Formula	Symmetry	Case	Functional	Result
MnAu4Al2	I4/mmm	Cu substituting for Mn, on 1 of 4 sublattice sites	PBEsol+SOC	density of states within about 0.4 eV of the Fermi level 0.404 states/eV per atom; net spin moment of the cell 3.31 μB; largest spin moment on one atom 3.452 μB; largest orbital moment on one atom, in size 0.017 μB
HfAg4	I4/mmm	-	HSE06	density of states within about 0.4 eV of the Fermi level 0.474 states/eV per atom
ScBi2S4Br	C2/m	I substituting for Br, on 1 of 6 sublattice sites	HSE06	calculated widest gap near the Fermi level 2.573 eV; calculated gap between filled and empty levels 2.573 eV
(11-20) Au3ZnSn3 surface	R-3	7.9 Å thick	r2SCAN	surface energy 0.51 J/m2
titanium monoaluminide	Pmma	Mo substituting for Ti (next to 6 Al and 6 Ti), on 1 of 16 sublattice sites	r2SCAN	density of states within about 0.4 eV of the Fermi level 0.889 states/eV per atom
(010) Au3Ag2CuIn2 surface	Cm	7.5 Å thick	PBEsol	mean distance to the nearest neighbour 2.675 Å; distance between the film's outermost nuclei 7.098 Å; shortest distance between two atoms 2.503 Å
tetragonal Nb4N3	-	Au substituting for Nb (5-fold site), on 1 of 20 sublattice sites	r2SCAN	density of states within about 0.4 eV of the Fermi level 0.401 states/eV per atom
Nb4RuRhAl6	P-3m1	-	RPA@r²SCAN	energy of mixing from Nb2RhAl3 and Nb2RuAl3 in the P63/mmc structure -2.374 meV/atom